First-principles data

Crystal & System & Theory & Remark & Reactant-complex free energy at 25 °C, referenced to the free reactants [kJ/mol] & ΔG‡(TS1) vs. separated reactants (Si–F formation, 25 °C) [kJ/mol] & G_rel of the intermediate (adduct, 25 °C, separated reactants as reference) [kJ/mol] & Gibbs free energy of TS2 (Si–Cl bond cleavage) relative to the separated reactants at 25 °C [kJ/mol] & Gibbs free energy change from the separated reactants to the product complex at 25 °C [kJ/mol] \\
\hline
the aqueous cleavage of the Si-Cl bond of Si(OSiH3)2(OH)-Cl (a cluster model of SiO2 with leftover Cl) by F⁻ & 3 further explicit waters, etchant at 1 mol/L, associative path & r2SCAN-D4/SMD//B3LYP-D4 & this method missed its lab check & 12.4 & 21.9 & -10.9 & -7.3 & -56.1 \\